An O atom (in C4H10AlO4; bonded to C and O; accepting an H bond from O) of the adsorbed product of the step O-AlMe(OiPr)* + O3 → O-Al(OiPr)(OOOMe)* (earlier: AlMe2(OiPr) monomer binds at O-H and loses Me as CH4) on hydroxylated α-cristobalite SiO2(101) (single silanols, 4.9 OH/nm²) (θ = 0.61 nm⁻²) was studied in r2SCAN on r2SCAN+rVV10 geometries (remark: the product may have lower forms), where its Bader charge of O (ground state) equals -0.66 e.
Within DFT (r2SCAN), a fluorine–tin defect pair (F_i–Sn_Hf) in monoclinic HfO2 (P2_1/c, monoclinic) (charge -3, atom: O with 3 Hf at 1.99 to 2.89 Å, 1 Sn at 2.32 Å, 1 F at 2.39 Å and 1 O at 2.40 Å, 2.3 Å from the defect) is found to have a Bader charge of O (ground state) of -1.28 e and a change in the Bader charge of O (from the perfect crystal) of 0.01 e.